Calculated properties

We ran DFT (r2SCAN) on Se_W in scheelite-type CaWO₄ (25% Se-doped) and found that its calculated widest gap in the density of states around EF is 4.694 eV and its calculated energy gap between occupied and unoccupied states is 4.694 eV.
When neutral Cᵢ in trigonal Zr₁₀Si₇ (P3̄1m) (supercell of 34 atoms) is calculated with DFT (LDA), the density of states within about 0.4 eV of the Fermi energy is 0.608 states/eV per atom.
We ran DFT (r2SCAN) on cubic Ca₂Rh (Fm3̄m) and found that its V/N is 27 Å^3/atom.
We ran hybrid DFT (HSE06) on the (112̄0) face of rhombohedral Hf₃ZrC₂N₂ (R3m) (thickness t = 6.5 Å) and found that its calculated band gap Eg is 0.0 eV.
When orthorhombic NiPd₃Au₂Zn₂ (Fmmm) is calculated with DFT (r2SCAN), the longitudinal acoustic velocity (polycrystalline average) is 4.215 km/s, the S-wave velocity of the polycrystalline material is 1.921 km/s and the elastic Debye temperature θD is 263.3 K.
We ran PET-MAD-S 1.6 (machine-learned potential) on triclinic Pd₈SnAs₂ (P1̄) and found that its bulk modulus is 142 GPa.
We ran optB88-vdW on Te_Se in cubic Ni₃Bi₂Se₂ (I2₁3) (substituted fraction x = 1/8) (remark: doubtful: it includes the strain energy of another functional's geometry) and found that its substitution energy is 0.5 eV.
When Ga substituting for Zn (site 1 of 2) in MgBeZn2Te4 (P3m1) (1 in 8) is calculated with DD-RSH-CAM (remark: doubtful), the calculated widest gap in the density of states around EF is 1.246 eV, the net magnetic moment of the simulation cell (spin only) is 0.500 Bohr magnetons and the maximum site-projected spin moment is 0.129 Bohr magnetons.
We ran hybrid DFT (HSE06) on a (100) film of Hf2IrCo2 (about 10 Å thick (on the ordered crystal's own axes), with Ru for the outermost Co) and found that its electron work function is 3.7 eV.
When rhombohedral K₂MnGeF₆ (R3̄) is calculated with DFT (r2SCAN), the ΔHf is -2.7 eV/atom.
When a slab cut parallel to the (100) plane of MgAg₂Cu (approximately 10 Å in thickness, {110}-oriented in the parent tetragonal frame, gold in place of the outermost silver) is calculated with hybrid DFT (HSE06), the electron work function is 4.1 eV.
When tetragonal Hf₅Pd₃ (P4/mmm) is calculated with DFT (r2SCAN), the a-axis lattice constant is 3.266 Å and the lattice parameter c is 14.32 Å.
We ran PBEsol+SOC on the (1 1 0) face of cubic MgTm (Pm3̄m) (thickness t = 5.4 Å) and found that its net magnetization is 0.5 μ_B/atom.
We ran WC on neutral Mg_Ga (site 2 of 2) in monoclinic Mg₃Ga₂GeO₈ (Cm) (supercell of 28 atoms) and found that its net magnetic moment of the simulation cell (spin only) is 1 Bohr magnetons and its maximum site-projected spin moment is 0.467 Bohr magnetons.
When ZrPt5Zn4 (P4/mmm) is calculated with DFT (PBEsol), the V/N is 15 Å^3/atom.
We ran DFT (PBEsol) on Fe substituting for Ga in chalcopyrite AgGaS2 (I-42d) (1 in 8) and found that its net magnetic moment of the simulation cell (spin only) is 5.001 Bohr magnetons and its maximum site-projected spin moment is 3.397 Bohr magnetons.
We ran hybrid DFT (HSE06) on the (101̄0) face of rhombohedral Sc₄RhPt₂Zn (R3̄m) (thickness t = 4.0 Å) and found that its electron work function is 3.1 eV.
We ran PBEsol+SOC on a neutral N vacancy (4-fold site) in Li3H3N2 (Pm) (32-atom cell) (remark: doubtful: the moment doesn't fit the electron count, so bands are partly filled on this k-mesh) and found that its net magnetic moment of the simulation cell (spin only) is 0.754 Bohr magnetons and its maximum site-projected spin moment is 0.044 Bohr magnetons.
We ran HSEsol on S_Cl in a sheet of LiO₂Cl (substituted fraction x = 1/8) and found that its calculated widest gap in the density of states around EF is 2.816 eV, its calculated energy gap between occupied and unoccupied states is 2.816 eV, its net magnetic moment of the simulation cell (spin only) is 1 Bohr magnetons and its maximum site-projected spin moment is 0.357 Bohr magnetons.
We ran DFT (r2SCAN) on neutral Hᵢ in β-KSiH₃ (supercell of 40 atoms) and found that its calculated energy gap between occupied and unoccupied states is 0.715 eV.
When vanadium replacing titanium in ilmenite NiTiO₃ (R3̄) (substituted fraction x = 1/8) is calculated with r2SCAN0 (remark: not the ground state; doubtful), the calculated widest gap in the density of states around EF is 3.634 eV, the calculated energy gap between occupied and unoccupied states is 3.634 eV, the net magnetic moment of the simulation cell (spin only) is 15 Bohr magnetons and the maximum site-projected spin moment is 1.759 Bohr magnetons.
When the (0 0 1) face of orthorhombic ZrNb₂Mo₂ (Cmcm) (thickness t = 4.7 Å) is calculated with DFT (r2SCAN), the density of states within about 0.2 eV of the Fermi energy is 1.131 states/eV per atom.
We ran DFT (PBEsol) on neutral V_Nb in tetragonal SrNbO₃ (I4/mcm) (30-atom cell, chemical potentials of the pure elements) and found that its defect formation enthalpy ΔHf is 2.8 eV.
We ran PET-MAD-S 1.6+D3(BJ) (machine-learned potential) on tetragonal Ca₄Cu₃AgTe₄F₄ (I4̄2m) and found that its bulk modulus is 62 GPa.